With r2SCAN, we obtain for FePtSb₆ (C2/m) a crystallographic density Dx of 8.26 g/cc and a cohesive energy Ec of 3.41 eV per atom.
With r2SCAN, we obtain for PbW₂Re₂O₁₂ (Fmmm) a crystallographic density Dx of 8.43 g/cc, an E_compound − E_competing phases of 56 meV atom⁻¹, a cohesive energy Ec of 5.93 eV per atom and a N(EF) of 0.26 per eV per atom.
With r2SCAN, we obtain for CaRhIr (Cmcm) a crystallographic density Dx of 10.52 g/cc, an E_compound − E_competing phases of -4 meV atom⁻¹, a cohesive energy Ec of 5.38 eV per atom and a N(EF) of 0.70 per eV per atom.
With r2SCAN, we obtain for TiTa₄Al₃ (I4/mcm) a crystallographic density Dx of 10.54 g/cc, a cohesive energy Ec of 6.19 eV per atom and a N(EF) of 0.632 per eV per atom.
Experiment gives CdSiAs2 (I-42d) a density of 5.12 g/cm³ (chalcopyrite, 298 K, X-ray). With r2SCAN, we obtain for chalcopyrite CdSiAs2 (I-42d) a crystallographic density Dx of 5.03 g/cc, an E_compound − E_competing phases of -48 meV atom⁻¹ and a cohesive energy Ec of 3.07 eV per atom.
With r2SCAN, we obtain for Ca₄AuTe₃ (Pm-3m) a crystallographic density Dx of 4.89 g/cc, an E_compound − E_competing phases of 146 meV atom⁻¹, a cohesive energy Ec of 3.83 eV per atom and a N(EF) of 0.45 per eV per atom.
With BEEF-vdW, we obtain for NdAg₃As (P4/nmm) a crystallographic density Dx of 7.75 g/cc and a N(EF) of 0.30 per eV per atom.
With r2SCAN, we obtain for V₆Cr₆Ge₃Si (Pa-3) a crystallographic density Dx of 7.21 g/cc, an E_compound − E_competing phases of 33 meV atom⁻¹, a cohesive energy Ec of 4.34 eV per atom and a N(EF) of 0.39 per eV per atom.
With r2SCAN, we obtain for SrFe₂O₄ (P2₁/c) a crystallographic density Dx of 4.45 g/cc, an E_compound − E_competing phases of 21 meV atom⁻¹ and a cohesive energy Ec of 5.36 eV per atom.
Calculations on SrAc₂MoO₆ (P2₁/c) with r2SCAN yield a crystallographic density Dx of 7.81 g/cc, an E_compound − E_competing phases of 72 meV atom⁻¹ and a cohesive energy Ec of 6.20 eV per atom.
With PBEsol, we obtain for Ni₃CdZn₂Al₁₂ (P4/mmm) a crystallographic density Dx of 4.16 g/cc, an E_compound − E_competing phases of 64 meV atom⁻¹ and a N(EF) of 0.29 per eV per atom.
With PBEsol, we obtain for Sc2HfTiN4 (R-3m) a crystallographic density Dx of 7.23 g/cc, an E_compound − E_competing phases of 25 meV atom⁻¹ and a N(EF) of 0.27 per eV per atom.